formula	case	method	remark	adsorption energy for molecular (undissociated) adsorption, negative if favourable [eV]
a-SiO<sub>2</sub> with an OH site density of 4.1 sites/nm²	HfCl4 adsorbed on a full inhibitor layer of trimethoxy(propyl)silane (bound by Si(nPr)(OMe)3 + H* → SiC5H13O2* + CH4O; 2.8 per nm²), less one molecule per cell,, 1.45 nm² cell	ωB97M-V//r2SCAN+rVV10	not checked against measurements; one patch of a glass that a learned potential made; the slab has a lower form	-1.37
beta-Si<sub>3</sub>N<sub>4</sub> (0001) with 6.0 OH and 6.0 NH groups per nm²	bis(2,4-dimethylpentadienyl)ruthenium adsorbed, 1.50 nm² cell	rev-vdW-DF2//r2SCAN+rVV10	not checked against measurements; the slab has a lower form	-0.77
Ru (0001), bare	HfI4 adsorbed on a full inhibitor layer of aniline (bound by aniline → C6H6N* + ½ H2; 1.9 per nm²), 1.57 nm² cell	rev-vdW-DF2//r2SCAN+rVV10	not checked against measurements	-1.67
bare W(110)	HfCl4 adsorbed on a full inhibitor layer of pyrrole (bound by pyrrole → C4H4N* + ½ H2; 4.7 per nm²), 1.48 nm² cell	rev-vdW-DF2//r2SCAN+rVV10	not checked against measurements	-0.55